[HSE06 hybrid DFT] ScRuZn5 (space group P4/mmm): min. optical phonon freq. at Γ (imag. as negative) = 49.43 cm^-1
[DFT (PBEsol)] RuCoNi2Al6 (space group P3m1): min. optical phonon freq. at Γ (imag. as negative) = 99.95 cm^-1
[r2SCAN meta-GGA] NaGaAsH (space group P63mc): min. optical phonon freq. at Γ (imag. as negative) = 49.98 cm^-1
[DFT (PBEsol)] MnAlB (space group Cmmm): min. optical phonon freq. at Γ (imag. as negative) = 123.7 cm^-1
[PET-OMat-S (machine-learned potential)] Nb2MnCu9 (space group P4/mmm) (remark: not the ground state): min. optical phonon freq. at Γ (imag. as negative) = -38.24 cm^-1
[MACE-MPA-0 (machine-learned potential)] Ti4GaC2S (space group P-6m2): min. optical phonon freq. at Γ (imag. as negative) = 101.7 cm^-1
[MACE-MPA-0 (machine-learned potential)] Bi3O4Br (space group P4/mmm): min. optical phonon freq. at Γ (imag. as negative) = 48.09 cm^-1
[SevenNet-0 (machine-learned potential)] HfFePb2O6 (space group Fm-3m): min. optical phonon freq. at Γ (imag. as negative) = -138.6 cm^-1
[DFT (PBEsol)] FrRbNaSb (space group P-3m1): min. optical phonon freq. at Γ (imag. as negative) = 30.16 cm^-1
[SevenNet-0 (machine-learned potential)] LaScAl2O6 (space group P4/mmm): min. optical phonon freq. at Γ (imag. as negative) = -241.7 cm^-1
[DFT (PBEsol)] Zr4N2O5 (space group I4cm): min. optical phonon freq. at Γ (imag. as negative) = 130.8 cm^-1
[PET-MAD-S 1.6 (machine-learned potential)] In5GaAlN7 (space group R3m): min. optical phonon freq. at Γ (imag. as negative) = 60.67 cm^-1
[DFT (PBEsol)] Zr3Fe2Co (space group P4/mmm): min. optical phonon freq. at Γ (imag. as negative) = 76.93 cm^-1
[PET-OMat-S (machine-learned potential)] VPbGe (space group P3_112): min. optical phonon freq. at Γ (imag. as negative) = 49.65 cm^-1
[HSE06 hybrid DFT] SrPdIn (space group P-62m): min. optical phonon freq. at Γ (imag. as negative) = 49.98 cm^-1
[r2SCAN+D3(BJ)] C15H10O2 (space group P-1): min. optical phonon freq. at Γ (imag. as negative) = 37.07 cm^-1